{"compound": "Ti2MnTe6", "system": "sheet", "method": "PBEsol", "density of states within about 0.4 eV of the Fermi level [states/eV per atom]": 0.533, "spin polarisation near the Fermi level [%]": -17.15, "largest spin moment on one atom [μB]": 2.714}
{"compound": "Magnéli phase Ti6O11", "system": "N at the O position (N_O) (site 3 of 11), site fraction 1/22", "method": "r2SCAN", "density of states within about 0.4 eV of the Fermi level [states/eV per atom]": 0.398, "spin polarisation near the Fermi level [%]": 41.45, "net spin moment of the cell [μB]": 2.966, "largest spin moment on one atom [μB]": 0.412}
{"compound": "ScNi4Cu", "space_group": "F-43m", "system": "neutral Cu-on-Ni antisite, 24-atom cell", "method": "HSE06", "density of states within about 0.4 eV of the Fermi level [states/eV per atom]": 0.514}
{"compound": "ScRhCu4", "space_group": "F-43m, no. 216", "method": "WC", "density of states within about 0.4 eV of the Fermi level [states/eV per atom]": 0.619}
{"compound": "VPd5As", "space_group": "P4/mmm, no. 123", "system": "Zn at the Pd position (Zn_Pd) (11-fold site), site fraction 1/20", "method": "PBEsol", "density of states within about 0.4 eV of the Fermi level [states/eV per atom]": 0.809, "spin polarisation near the Fermi level [%]": 56.27, "net spin moment of the cell [μB]": 7.369, "largest spin moment on one atom [μB]": 1.638}
{"compound": "Ta2Nb3VC3", "space_group": "P3m1", "system": "neutral V vacancy, 36-atom cell", "method": "PBEsol", "density of states within about 0.4 eV of the Fermi level [states/eV per atom]": 0.523}
{"compound": "Co2AlSi2", "space_group": "P-3m1", "system": "Sb substituting for Co, 1 in 12", "method": "r2SCAN", "density of states within about 0.4 eV of the Fermi level [states/eV per atom]": 0.253}
{"compound": "HfZr5In8", "space_group": "Cmmm, no. 65", "method": "PBEsol", "density of states within about 0.4 eV of the Fermi level [states/eV per atom]": 0.690, "energy of mixing from Hf3In4 and Zr3In4 in the P4/mbm structure [meV/atom]": -5.487}
{"compound": "Ta3NbW4", "space_group": "Pmmm, no. 47", "system": "Sc at the Ta position (Sc_Ta) (site 1 of 2), 16.7% Sc substitution", "method": "PBEsol", "density of states within about 0.4 eV of the Fermi level [states/eV per atom]": 0.865}
{"compound": "BaHf3N4", "space_group": "P63/mmc, no. 194", "system": "Ti at the Hf position (Ti_Hf) (site 2 of 2), site fraction 1/18", "method": "r²SCAN+SOC", "density of states within about 0.4 eV of the Fermi level [states/eV per atom]": 0.271}
{"compound": "V4Mo3", "space_group": "R-3m, no. 166", "system": "neutral vanadium-site vacancy (v_V) (site 1 of 2), supercell of 28 atoms", "method": "HSE06", "density of states within about 0.4 eV of the Fermi level [states/eV per atom]": 0.727}
{"compound": "MgPtIn4", "space_group": "I4/mcm, no. 140", "method": "WC", "density of states within about 0.4 eV of the Fermi level [states/eV per atom]": 0.380}